We ran B3LYP-D4/C-PCM with 12 explicit outer waters on [NbOF3(H2O)2] (solvent: water) (octahedral, singlet) and found that its mean bond length ⟨Nb–F⟩ is 1.932 angstrom, its average Nb–O(oxo) bond length is 1.737 angstrom, its average Nb–Ow bond distance is 2.250 angstrom, its number of solute–outer water hydrogen bonds with the solute as donor is 4 and its hydrogen-bond number NHB (donor: outer waters, acceptor: solute) is 3.